compound	symmetry	system	theory	remark	result
SnSi₅C₆	Cm	substitutional B impurity at the C site (site 4 of 6), 1 out of 12	PET-OMat-S+D3(BJ) (machine-learned potential)	-	substitution energy 1.54 eV
Ta₂NbN₃	P6̄	substitutional W impurity at the Ta site (3-fold site), 1 out of 12	DFT (PBEsol)	-	D(E) averaged from about 0.4 eV below to about 0.4 eV above EF 0.159 states/eV per atom
Pd2Ni3	C2/m	(001) surface, 16.4 Å film	DFT (PBEsol)	doubtful: it includes the strain energy of another functional's geometry	specific surface energy 2.44 J m-2
WRuO₄	-	(100)-cut slab, ~10 Å thick ({110} of the parent tetragonal lattice)	hybrid DFT (HSE06)	doubtful: this k-mesh is coarse for a metal	WF 6.16 eV
Bi3SbTe6	Pm	sheet, 2 layers	HSE06@PBE	-	calculated smallest valence-to-conduction band gap at the same k-point 0.935 eV
PdTa₂S₃Te₂Se	-	2D sheet	DFT (PBEsol)	doubtful	WF 5.05 eV
Li₂TaNbO₆(010) surface	Amm2	slab thickness = 6.6 Å	DFT-LDA	doubtful: it includes the strain energy of another functional's geometry	specific surface energy 0.37 J m-2
MgSn₃O₄	I4mm	-	PBEsol+D3	-	calculated smallest valence-to-conduction band gap at the same k-point 1.605 eV
Ni₂SeS(112̄0) surface	P6̄m2	slab thickness = 7.1 Å	DFT (PBE)	-	WF 4.84 eV
Ca2MgWO6	P21/c	-	SCAN	-	calculated VBM–CBM gap 3.66 eV
FeB₂(100) surface	Pnma	slab thickness = 9.6 Å	vdW-DF-cx	doubtful: it includes the strain energy of another functional's geometry	specific surface energy 3.33 J m-2
PdNiSi2	Pmn21	(010) surface, 5.4 Å film	DFT-LDA	-	WF 5.16 eV
3R-GaSe	-	2D sheet, 3L	r2SCAN+D3(BJ)	-	mh* (harmonic average over directions) 4.466 m0
Cu₂Al₅	P1̄	substitutional Sn impurity at the Al site (next to 8 Al and 4 Cu), 1 out of 25	PET-OMat-S (machine-learned potential)	-	substitution energy 1.16 eV
LaRu₂As₂(100) surface	I4/mmm	slab thickness = 4.2 Å	DFT (PBEsol)	-	D(E) averaged from about 0.2 eV below to about 0.2 eV above EF 0.933 states/eV per atom
fluorite-type CoSi2	Fm-3m	-	DFT (PBEsol)	-	D(E) averaged from about 0.2 eV below to about 0.2 eV above EF 0.350 states/eV per atom; average electron speed at the Fermi level 7.402 10⁵ m/s